Simulation summary

Within r²SCAN, Sc2AuSi2 (C2/m) is found to have a permittivity at 633 nm (ε1) of 6.2 and a permittivity at 633 nm (ε2) of 17.

CuNb2Te4 (copper niobium telluride) (#156) was studied in r2SCAN+rVV10, where its permittivity at 633 nm (ε1) equals 17 and its permittivity at 633 nm (ε2) equals 11.

Within r²SCAN, the Ca-Zn-Ga compound Ca2Zn3Ga (#69) is found to have a permittivity at 633 nm (ε1) of -15 and a permittivity at 633 nm (ε2) of 10.

the Ta-Mo compound Ta4Mo5 (#139) was studied in r²SCAN, where its permittivity at 633 nm (ε1) equals -4.2 and its permittivity at 633 nm (ε2) equals 25.

the Ta-Ga-Sn compound Ta5Ga2Sn (#69) was studied in r²SCAN, where its permittivity at 633 nm (ε1) equals 5.8 and its permittivity at 633 nm (ε2) equals 22.

the La-Pd-Ag-Al compound LaPdAgAl2 (#129) was studied in r²SCAN, where its permittivity at 633 nm (ε1) equals -6.4 and its permittivity at 633 nm (ε2) equals 12.

Within r²SCAN, La2RhPd3As4 (P-4m2) is found to have a permittivity at 633 nm (ε1) of 2.2 and a permittivity at 633 nm (ε2) of 13.

Within r²SCAN, the Ru-Al compound RuAl4 (#8) is found to have a permittivity at 633 nm (ε1) of 12 and a permittivity at 633 nm (ε2) of 19.